DFT results

## Nb5VW4 (P4/mmm), (101) face, d_slab = 9.4 Å
HISS results
calculated electronic band gap: 0.0 eV

## Co8NiB2Si4 (I-42m), neutral cobalt vacancy (VCo), calculated in a cell of 30 atoms
optB88-vdW results
DOS near EF (about ±0.4 eV): 0.815 states/eV per atom

## YNbN2O (Ima2)
GGA-PBEsol results
one-third of the trace of the high-frequency dielectric tensor: 10.52
mean long-wavelength refractive index: 3.243

## Ga5AlAs5Sb (Pm), neutral oxygen interstitial (O_i), calculated in a cell of 24 atoms
HSE results
calculated width of the largest electronic gap close to EF: 1.069 eV
calculated energy gap between occupied and unoccupied states: 1.069 eV